H2O2 adsorbed on bare C54-TiSi2(001), coverage 0.64 per nm², reacted: split into OH (on Ti) and OH (on Si and Ti), 1 O-O bond opened by RPBE (remark: not checked against measurements; the thin slab distorts; the surface is metastable, as it has a lower form; other products may be lower) -> reactive adsorption energy from the gas (negative if exothermic) -5.58 eV
4H-silicon carbide, Co interstitial, 4H polytype, charge +1, spin 1, about C3v symmetry, nucleus: Si with 4 C at 1.88 to 1.90 Å, 3.78 Å from the atom with the most spin, mean of 3 alike by r²SCAN on HSE06 geometries (remark: the isotropic part lacks core polarization) -> ²⁹Si isotropic hf coupling (Axx + Ayy + Azz)/3 -7.45 MHz, anisotropic part b of the silicon-29 hyperfine interaction (where A∥ = a + 2b) -0.78 MHz
gas-phase dissociative electron attachment e⁻ + Ge(OH)(OtBu) → Ge(OtBu)⁻ + OH by PBE0-D3(BJ)//ωB97X-D3(BJ) (remark: not checked against measurements) -> 0 K thermochemical limit for the reaction 3.65 eV
Rh(hfac)(CO)* dissociation to Rh(CO)* + hfac* on the (211) facet of rhodium, hfac: hexafluoroacetylacetonate by optB88-vdW//rev-vdW-DF2 (remark: this method puts whole depositions too far uphill) -> energy of reaction with all species adsorbed separately 0.01 eV
CH3C(C)NH2* → CH2C(C)NH2* + H* on Co(0001) by optB88-vdW//rev-vdW-DF2 (remark: the same calculation in rev-vdW-DF2 missed its lab check; the program warned about an electronic state) -> ETS − EIS, with the adsorbed reactant as initial state 1.13 eV
clean Mo(110) surface, inhibitor layer of hexanethiol (bound by HexSH → C6H13* + S* + ½ H2), surface cell area 1.54 nm² by optB88-vdW//r²SCAN+rVV10 (remark: r2SCAN+rVV10 missed its lab check on layers' densities and losses; the first product reacted further; this form may be reached only by further steps) -> reaction energy per additional molecule on increasing the coverage from 0 to 0.7 nm⁻² -4.43 eV, reaction energy per additional molecule on increasing the coverage from 0.7 to 1.3 nm⁻² -4.53 eV, reaction energy per additional molecule on increasing the coverage from 1.3 to 2 nm⁻² -3.99 eV, reaction energy per additional molecule on increasing the coverage from 2 to 2.6 nm⁻² -3.81 eV, reaction energy per additional molecule on increasing the coverage from 2.6 to 3.3 nm⁻² -2.92 eV
Ir [Fm-3m], intrinsic stacking fault on (111), under 2% compressive biaxial strain in the plane by LDA on r²SCAN geometries (remark: not checked against measurements) -> fault energy per unit area 412 mJ/m²
fluorine-functionalized amorphous Al2O3 at a coverage of 7.2 F/nm², MoOCl4 adsorbed, surface cell area 1.11 nm² by r²SCAN+rVV10 (remark: includes a rearrangement of the surface; one patch of a glass that a learned potential made; the slab has a lower form) -> change in the cell's dipole moment on adsorption (positive if its positive end points outward) 0.30 e Å, ZPVE contribution to the adsorption energy 0.02 eV, ΔS_ads^harm at 250 °C, 1 bar -178 J/(mol K)
a-SiCN:H (21 at.% H, Si46N32C26H28), one Xe atom, most stable location in one simulation box, center-to-nearest-atom distance in undisturbed glass: 2.56 Å, shortest contact: Xe···H 2.65 Å by r²SCAN on r²SCAN+rVV10 geometries (remark: not checked against measurements; the glass is a bond-switching model) -> ΔE_sol (free gas → dissolved state, negative if exothermic) 0.06 eV
2×1-reconstructed Ge(001), otherwise H-terminated, reaction Cl* + H* → HCl(g) (recombinative desorption) at the two atoms of one dimer (Ge-Cl and Si-H), 2.56 nm² supercell by r²SCAN+rVV10 -> zero-point energy correction to the reaction energy to the separated products -0.07 eV
Ni(iPr-amd)2 adsorbed on Si-terminated NiSi2(111), iPr-amd: N,N'-diisopropylacetamidinate by detailed balance with unit sticking on r²SCAN+rVV10//rev-vdW-DF2 (remark: the same calculation in rev-vdW-DF2 missed its lab check on binding energies) -> lg(k_des/s⁻¹) at T = 200 °C -13.2, lg(k_des/s⁻¹) at T = 300 °C -7.1, lg(k_des/s⁻¹) at T = 400 °C -2.9
hexagonal barium titanium selenide, r2SCAN lattice parameters and atomic positions by LAK (remark: without dispersion, so weakly bound layers or chains may lie too far apart; its Fermi surface is small, so slight doping could change this greatly) -> specific Sharvin conductance, (0001) plane 0.0556 ×10¹⁵ S/m², specific Sharvin conductance, (10-10) plane 0.0364 ×10¹⁵ S/m², specific Sharvin conductance, (11-20) plane 0.0366 ×10¹⁵ S/m², specific Sharvin conductance, (10-11) plane 0.0476 ×10¹⁵ S/m²